| Formula | Case | Theory | Remark | Segregation energy from its most stable site in bulk Mo (negative if bound) (most stable site) [eV] |
|---|---|---|---|---|
| W in the Σ11 (113) symmetric grain boundary with a [1-10] tilt axis in bcc Mo | 1.01 solute atoms/nm² | r2SCAN meta-GGA | this method missed its lab check; the solute's site lies off the boundary plane | 0.01 |